At the r²SCAN ΔSCF level, an O atom (neighbours Ga at 1.84 Å (which has 4 O), Ga at 1.84 Å (4 O), Zn at 2.06 Å (4 O); 2.35 Å from the defect) at an O vacancy (charge +2; the missing O was bonded to 3 Ga and 1 Zn; nearest metals Zn at 2.3 Å, Ga at 2.4 Å, Ga at 2.5 Å, Ga at 2.6 Å and Ga at 3.2 Å) in a-GaZnO (Ga:Zn = 5:1) (remark: not checked against measurements; a learned potential made the glass; includes a lasting rearrangement of the glass; without the cell's charged background, about 0.2 eV higher per unit of positive charge) shows an O 1s core-level binding energy shift relative to the O average in the defect-free film of 0.25 eV. At the r²SCAN ΔSCF on HSE06 geometries level, an O atom (bonded to 1 Si at 1.60 Å and 1 Hf at 2.06 Å with an angle of 103°; 2.6 Å from the defect's centre; 0.9 Å into the amorphous SiO2 from the interface) at interstitial H (charge -1; 1.1 Å into the orthorhombic HfO2 from the interface) in a stack of layer of (100)-oriented o-HfO2 with an amorphous SiO2 underlayer (remark: atoms' shifts narrowly missed their lab check; one small model of the interface; includes this model's interface dipole) shows a chemical shift of the O 1s line relative to its mean in defect-free orthorhombic HfO2 of -0.67 eV. At the HSE06 ΔSCF level, an O atom (bonded to 2 Si at 1.63 to 1.66 Å with an angle of 130°; 3.4 Å from the defect's centre; 0.8 Å into the amorphous SiO2 from the interface) at a Si dangling bond (backed by three Si) (charge 0; spin moment 1 μB; 0.8 Å into the Si0.75Ge0.25 from the interface) in a stack of SiO2 on Si0.75Ge0.25(001) biaxially strained to the Si lattice constant (remark: atoms' shifts narrowly missed their lab check; one small model of the interface; the alloy is an ordered stand-in; the mean of any spin-split line) shows an O 1s binding energy shift with respect to the same atom without the defect of 0.00 eV. According to HSE06 ΔSCF on r²SCAN geometries, an O atom (neighbours In at 2.08 Å (which has 5 O), In at 2.14 Å (6 O), In at 2.21 Å (6 O), In at 2.30 Å (6 O)) in a-InZnO (In:Zn = 5:1) (defect-free, quenched sample 5) (remark: not checked against measurements; a learned potential made the glass) has an O 1s core-level binding energy shift relative to the O average in the defect-free film of 0.22 eV. At the PBEsol ΔSCF on r²SCAN+rVV10 geometries level, an O atom (in ClMoO2; bonded to Mo) of reacted MoO2Cl2 (split into ClMoO2 (on O and Zn) and Cl (on Zn)) on clean wurtzite ZnO(10-10) (coverage 0.75 per nm²) (remark: not checked against measurements; other products may be lower) shows an O 1s XPS chemical shift referenced to the O atom bonded to Mo in the free MoO2Cl2 molecule of -2.58 eV. According to r²SCAN ΔSCF, an O atom (bonded to 3 Ti at 2.06 to 2.54 Å and 2 Hf at 2.17 to 2.27 Å; 2.6 Å from the defect's centre; 1.5 Å outside the electrode's outer plane that the polarization points away from) at interstitial H (1.8 Å into the orthorhombic Hf0.5Zr0.5O2 from the electrode's outer plane that the polarization points away from) in a stack of orthorhombic Hf0.5Zr0.5O2 between TiN(111) electrodes (remark: atoms' shifts narrowly missed their lab check; one small model of the interface; the stack's own moments are left out; the shift's zero is unsure by a few tenths of an eV) has a ΔBE O 1s vs. the mean reference line at 3 to 5.5 Å from the metal in pristine o-Hf0.5Zr0.5O2 of -0.38 eV. According to PBEsol ΔSCF on r²SCAN+rVV10 geometries, an O atom (bonded to C) of intact adsorbed CO on bare, unpassivated (-111) surface of the monoclinic polymorph of HfO2 (coverage 0.76 per nm²) (remark: not checked against measurements; less sure, as electrons probably drifted into a level that the hole pulls down) has an O 1s XPS chemical shift referenced to the O atom bonded to C in the free CO molecule of -2.13 eV. At the HSE06 ΔSCF level, an O atom (bonded to 1 Ga at 1.97 Å and 2 In at 2.10 to 2.11 Å; 2.4 Å from the defect's centre; 1.4 Å into the amorphous InGaZnO4 from the interface) at an O vacancy (charge +2; 2.2 Å into the amorphous InGaZnO4 from the interface) in a stack of all-amorphous SiO2-on-InGaZnO4 stack (remark: atoms' shifts narrowly missed their lab check; one small model of the interface; includes a wider rearrangement of the stack; an unsure alignment; the defect has rebonded away from its first site) shows an O 1s binding energy shift with respect to the same atom without the defect of 0.55 eV.